{"compound": "K2LiNaS2", "space_group": "P-4m2", "method": "PET-OMat-S (machine-learned potential)", "remark": "without LO-TO splitting", "top optical phonon [cm-1]": 299}
{"compound": "Heusler ScPd2In", "space_group": "Fm-3m", "system": "on the lattice of TiPd2In", "method": "BEEF-vdW", "lowest optical phonon at the zone centre (negative if imaginary) [cm⁻¹]": 112.8}